Computed values

r²SCAN predicts that the point defect Bi_Te (next to 3 Ti) in WTiTe₄ (P6̄m2, no. 187) (x_Bi = 25%) (remark: doubtful: the average over energy may be far from the value at the Fermi level itself, and can even change the other way) has a N(E) within ~0.4 eV of EF of 0.345 states/eV per atom. PBEsol predicts that the Mo (111) surface (Im3̄m, no. 229) (film thickness 7.2 Å) has a vacuum work function of 4.19 eV. Measurements on it find a work function of 4.3 eV (single crystal, (111) face, thermionic emission). LDA gives the (001) surface of HfGeO4 (I41/a) (7.9 Å film) a VBM depth below vacuum of 7.73 eV. HSE06@PBE gives the (001) face of moganite (SiO₂) (film thickness 10.3 Å) a VBM depth below vacuum of 8.06 eV. As measured, SiO2 (amorphous) has an ionisation energy of 9.4 eV.